Within r2SCAN, Ti at the Σ5 (001) twist grain boundary in fcc Al (substituting for Al 3.1 Å from the boundary plane, one solute atom per 0.80 nm²) (remark: this method missed its lab check; may depend on the cell's size) is found to have a solute binding energy relative to a substitutional site in bulk Al, negative if bound of -0.26 eV.